DFT results

| formula | space group | method | remark | energy of mixing from FrCuO2 and FrAgO2 in the Cmcm structure [meV/atom] |
|---|---|---|---|---|
| Fr2CuAgO4 | Amm2 | DFT-HSE06 | doubtful: it includes the strain energy of another functional's geometry | 7.692 |